DFT results

Compound, Space group, System, Functional, Remark, Isotropic ⁴⁷Ti hyperfine coupling a [MHz], Axial ⁴⁷Ti hyperfine coupling b (A∥ = a + 2b) [MHz]
anatase TiO2, I41/amd, "Cu on Ti's site, charge 0, spin 3/2, about C2v symmetry, nucleus: Ti with 6 O at 1.88 to 1.98 Å, 3.75 Å from the atom with the most spin, mean of 2 alike", r2SCAN on HSE06 geometries, "hardly checked against measurements for such a metal; a lower, rearranged state exists; in a test radical the isotropic part was over 25% off the all-electron value", -1.64, -0.38